Formula	Case	Method	Remark	Distance from Si to its nearest bonded O neighbour [Å]	Largest bond length d(Si–O) [Å]	Substrate–adsorbate bond distance d(Si–C) [Å]
SiO2 (amorphous, 4.1 surface OH per nm²)	surface Si atom (bonded to 3 O, and to C of the adsorbate; 3.5 Å below the adsorbate-free surface's top heavy atom) beside reacted AlMe2(OiPr) (split into C4H10AlO (on O) and CH3 (on Si)), coverage 0.69 per nm²	r²SCAN+rVV10	one small patch, and a learned potential made the glass; the surface is metastable, as it has a lower form; other products may be lower	1.62	1.63	1.85